Computed values

CsAuH3 (space group I4/mmm), (100) surface, 12.5 Å film by HSE06 -> slab thickness d between the centres of the outermost atoms 12.16 Å, shortest interatomic distance 1.627 Å
Ga-Al compound Ga$_8$Al$_3$ (space group #12), (100) surface plane, t$_{film}$ = 12.8 Å by r²SCAN -> slab thickness d between the centres of the outermost atoms 12.20 Å
Ba$_4$N$_2$HBr (11$\bar{2}$0) surface (space group #166), t$_{film}$ = 10.0 Å by r²SCAN -> slab thickness d between the centres of the outermost atoms 9.131 Å, shortest interatomic distance 2.470 Å
AgRbH$_2$Br$_4$ (010) surface (space group #23), t$_{film}$ = 12.1 Å by HSE06 -> slab thickness d between the centres of the outermost atoms 11.07 Å, shortest interatomic distance 1.508 Å
hexagonal YH$_3$O$_3$ (0001) surface, t$_{film}$ = 3.5 Å by HSE06 -> slab thickness d between the centres of the outermost atoms 4.020 Å, shortest interatomic distance 0.957 Å
RbCsHOCl (010) surface (space group #8), t$_{film}$ = 8.6 Å by r²SCAN -> slab thickness d between the centres of the outermost atoms 11.27 Å, shortest interatomic distance 0.961 Å
caesium hydride (10$\bar{1}$0) surface (space group #194), t$_{film}$ = 14.9 Å by HSE06 -> slab thickness d between the centres of the outermost atoms 13.48 Å, shortest interatomic distance 3.017 Å
AlSrSiH (11$\bar{2}$0) surface (space group #156), t$_{film}$ = 12.6 Å by HSE06 -> slab thickness d between the centres of the outermost atoms 12.84 Å, shortest interatomic distance 1.656 Å
GdP$_5$ (gadolinium phosphide) (space group #11), (001) surface plane, t$_{film}$ = 5.2 Å by PBEsol (remark: doubtful: the cells may differ in a second way, such as a distortion that only some of them made, so their differences needn't come from the stated change) -> slab thickness d between the centres of the outermost atoms 6.326 Å, shortest interatomic distance 2.133 Å
BeSrSbH (11$\bar{2}$0) surface (space group #156), t$_{film}$ = 8.4 Å by HSE06 -> slab thickness d between the centres of the outermost atoms 8.271 Å, shortest interatomic distance 1.410 Å
silyl rubidium (001) surface (space group #11), t$_{film}$ = 13.2 Å by r²SCAN -> slab thickness d between the centres of the outermost atoms 11.15 Å, shortest interatomic distance 1.532 Å
Pd2NiAu (space group P4/mmm), (110) surface, 3.9 Å film by r²SCAN (remark: doubtful: the run may have ended in a false, metastable or unconverged electronic or spin state) -> slab thickness d between the centres of the outermost atoms 2.043 Å, shortest interatomic distance 2.460 Å
NaHClBr (space group Cm), (010) surface, 8.8 Å film by r²SCAN -> slab thickness d between the centres of the outermost atoms 6.986 Å, shortest interatomic distance 1.423 Å
HfNH (110) surface (space group #216), t$_{film}$ = 10.4 Å by HSE06 -> slab thickness d between the centres of the outermost atoms 9.304 Å, shortest interatomic distance 1.902 Å
AcHO$_2$ (100) surface (space group #4), t$_{film}$ = 17.0 Å by HSE06 -> slab thickness d between the centres of the outermost atoms 17.00 Å, shortest interatomic distance 0.959 Å
Ag4Cu (space group P4/nmm), (100) surface, 4.3 Å film by PBEsol (remark: doubtful: the cell's symmetry or starting geometry may have kept it from a lower structure) -> slab thickness d between the centres of the outermost atoms 2.928 Å
AlCaSiH (11$\bar{2}$0) surface (space group #156), t$_{film}$ = 6.2 Å by HSE06 -> slab thickness d between the centres of the outermost atoms 5.880 Å, shortest interatomic distance 1.661 Å
plumbous oxide (010) surface (space group #19), t$_{film}$ = 8.2 Å by HSE06 (remark: doubtful: a label or description may not fit the structure that was computed) -> slab thickness d between the centres of the outermost atoms 8.963 Å
CsKPdH$_2$ (cesium potassium palladium hydride) (space group #107), (110) surface plane, t$_{film}$ = 9.0 Å by HSE06 -> slab thickness d between the centres of the outermost atoms 6.814 Å, shortest interatomic distance 1.684 Å
YHOSe (010) surface (space group #11), t$_{film}$ = 11.8 Å by HSE06 -> slab thickness d between the centres of the outermost atoms 11.50 Å, shortest interatomic distance 0.960 Å
δ-TiH2 (space group Fm-3m), (111) surface, 15.2 Å film by r²SCAN -> slab thickness d between the centres of the outermost atoms 14.58 Å, shortest interatomic distance 1.895 Å
SrHSBr (11$\bar{2}$0) surface (space group #186), t$_{film}$ = 11.7 Å by r²SCAN -> slab thickness d between the centres of the outermost atoms 9.755 Å, shortest interatomic distance 1.343 Å
BaCu$_2$GaS$_4$ (barium copper gallium sulfide) (space group #121), (100) surface plane, t$_{film}$ = 15.8 Å by r²SCAN (remark: doubtful: the cell's symmetry or starting geometry may have kept it from a lower structure) -> slab thickness d between the centres of the outermost atoms 15.34 Å
Rb2PdH4 (space group I4/mmm), (100) surface, 6.0 Å film by HSE06 -> slab thickness d between the centres of the outermost atoms 4.790 Å, shortest interatomic distance 1.625 Å
Ag-Al compound Ag$_3$Al$_4$ (space group #166), (11$\bar{2}$0) surface plane, t$_{film}$ = 4.4 Å by r²SCAN -> slab thickness d between the centres of the outermost atoms 2.887 Å
Cs$_3$CoH$_6$ (cesium cobalt hydride) (space group #225), (110) surface plane, t$_{film}$ = 12.4 Å by HSE06 -> slab thickness d between the centres of the outermost atoms 11.31 Å, shortest interatomic distance 1.537 Å
LaScAl$_2$O$_6$ (lanthanum scandium aluminum oxide) (space group #44), (100) surface plane, t$_{film}$ = 7.9 Å by PBEsol (remark: doubtful: the cell's symmetry or starting geometry may have kept it from a lower structure) -> slab thickness d between the centres of the outermost atoms 7.332 Å
FrNa2Bi (space group Pmmn), (010) surface, 7.6 Å film by r²SCAN -> slab thickness d between the centres of the outermost atoms 6.776 Å, shortest interatomic distance 3.172 Å
laurionite-type BaHOCl (010) surface, t$_{film}$ = 7.1 Å by r²SCAN -> slab thickness d between the centres of the outermost atoms 5.893 Å, shortest interatomic distance 0.969 Å
Na$_2$LiCoH$_6$ (sodium lithium cobalt hydride) (space group #164), (11$\bar{2}$0) surface plane, t$_{film}$ = 10.0 Å by HSE06 -> slab thickness d between the centres of the outermost atoms 9.486 Å, shortest interatomic distance 1.537 Å
Ra$_2$TeH$_2$ (101) surface (space group #139), t$_{film}$ = 8.5 Å by HSE06 -> slab thickness d between the centres of the outermost atoms 6.878 Å, shortest interatomic distance 2.575 Å
K2HSBr (space group P21/m), (010) surface, 12.0 Å film by HSE06 -> slab thickness d between the centres of the outermost atoms 10.66 Å, shortest interatomic distance 1.343 Å